Sr2ZrTiO6 in Amm2, starting from the Amm2 structure by DFT (PBEsol) => formation energy from the elements -3.51 eV per atom
AuHgPbAs2 in Cm by PBEsol+D3 (remark: doubtful: it includes the strain energy of another functional's geometry) => formation energy from the elements 0.02 eV per atom
Ca3Sn2O7 in Cmcm by MACE-MPA-0 (machine-learned potential) => formation energy from the elements -2.49 eV per atom
Ca2ScNbO6 in I4/m by DFT (PBE) (remark: doubtful: it includes the strain energy of another functional's geometry) => formation energy from the elements -3.07 eV per atom
GaY2N3 in P3m1 by DFT-LDA (remark: doubtful: it includes the strain energy of another functional's geometry) => formation energy from the elements -1.28 eV per atom
EuPd2Sn2 in P4/nmm by r2SCAN meta-GGA (remark: doubtful: it includes the strain energy of another functional's geometry) => formation energy from the elements -0.78 eV per atom
Pt10In2CTe in Pmmm by optB88-vdW (remark: doubtful: it includes the strain energy of another functional's geometry) => formation energy from the elements 0.10 eV per atom
AlB7N8 in Pmm2 by r2SCAN+D3(BJ) => formation energy from the elements -1.24 eV per atom
SiC in P-6m2 by DFT (PBEsol) => formation energy from the elements 0.96 eV per atom [lab value: SiC (3C, F-43m): formation enthalpy = -62.7 kJ/mol (298 K)]
LaYAl2O6 in R32 by DFT (PBEsol) => formation energy from the elements -3.43 eV per atom
MnNi3Ge2 in Pnma by DFT (PBE) => formation energy from the elements -0.25 eV per atom
WHfS2Te2 in P-6m2 by DFT-LDA (remark: doubtful: it includes the strain energy of another functional's geometry) => formation energy from the elements -0.68 eV per atom